Simulation summary

| formula | case | functional | remark | shortest bond length Co-Co [Å] | longest bond length Co-Co [Å] | bond length Co-Cl (to the adsorbate) [Å] |
|---|---|---|---|---|---|---|
| clean Co(0001) | surface Co atom (bonded to 9 Co, and to Cl of the adsorbate; 0.1 Å above the adsorbate-free surface's top heavy atom; one of 6 alike) beside the adsorbed product of the step TiCl3* → TiCl2* + Cl* (earlier: TiCl4 dissociates at its bond to Cl), adsorbed at a surface density of 1.19 × 10¹⁴ per cm² | r2SCAN+rVV10 | the product may have lower forms | 2.39 | 2.54 | 2.34 |